{"formula": "InP (indium phosphide)", "sg": "#216", "case": "Sn_In at the P core of the 30° Shockley partial dislocation, Burgers vector 1/6⟨112⟩, line along ⟨110⟩, glide plane (111), core structure: glide set, with its core atoms paired along the line, one defect per 16.7 Å of line", "xc": "DFT (r2SCAN)", "remark": "not checked against measurements; includes the potential of a charged line, which depends on the cell", "+1/-1 charge-state transition energy at the dislocation core, referenced to the bulk valence band edge [eV]": 0.74}
{"formula": "AlAs (aluminum arsenide)", "sg": "#216", "case": "aluminum vacancy in the arsenic core of the 30° Shockley partial, Burgers vector 1/6⟨112⟩, line along ⟨110⟩, glide plane (111), core structure: glide set, with its core atoms paired along the line, one defect per 16.1 Å of line", "xc": "HSE06 on r²SCAN geometries", "remark": "not checked against measurements; includes the potential of a charged line, which depends on the cell", "+1/-1 charge-state transition energy at the dislocation core, referenced to the bulk valence band edge [eV]": 0.92, "-1/-2 charge-state transition energy at the dislocation core, referenced to the bulk valence band edge [eV]": 0.95}
{"formula": "Si", "sg": "Fd-3m", "case": "interstitial Cl at the perfect 60° dislocation, Burgers vector 1/2⟨110⟩, line along ⟨110⟩, glide plane (111), core structure: glide set, with a 5/7 ring and its core atoms paired along the line, one defect per 15.4 Å of line", "xc": "DFT (r2SCAN)", "remark": "not checked against measurements", "bulk defect level (+1/0) above Ev [eV]": 0.74}
{"formula": "SiC (silicon carbide)", "sg": "#186", "case": "C-site Cl impurity at the basal 90° Shockley partial dislocation with Si core, 4H polytype, Burgers vector 1/3⟨1-100⟩, line along ⟨11-20⟩, glide plane (0001), core structure: glide set, with the single-period reconstruction, one defect per 12.3 Å of line", "xc": "DFT (r2SCAN)", "remark": "not checked against measurements", "+3/+1 charge-state transition energy at the dislocation core, referenced to the bulk valence band edge [eV]": 0.98, "bulk defect level (+3/+2) above Ev [eV]": 1.36, "bulk defect level (+2/+1) above Ev [eV]": 1.81, "bulk defect level (+1/0) above Ev [eV]": 2.05, "bulk defect level (0/-1) above Ev [eV]": 2.45}
{"formula": "C (carbon)", "sg": "#227", "case": "interstitial C at the perfect 60° dislocation, Burgers vector 1/2⟨110⟩, line along ⟨110⟩, glide plane (111), core structure: glide set, with a 5/7 ring and its core atoms paired along the line, one defect per 10.1 Å of line", "xc": "HSE06 on r²SCAN geometries", "remark": "not checked against measurements", "bulk defect level (0/-1) above Ev [eV]": 4.22}
{"formula": "GaP (gallium phosphide)", "sg": "#216", "case": "Ga vacancy at the Ga-core 30° Shockley partial, Burgers vector 1/6⟨112⟩, line along ⟨110⟩, glide plane (111), core structure: glide set, with its core atoms paired along the line, one defect per 15.4 Å of line", "xc": "DFT (r2SCAN)", "remark": "not checked against measurements; includes the potential of a charged line, which depends on the cell", "+2/0 charge-state transition energy at the dislocation core, referenced to the bulk valence band edge [eV]": 0.46, "0/-1 charge-state transition energy at the dislocation core, referenced to the bulk valence band edge [eV]": 0.61}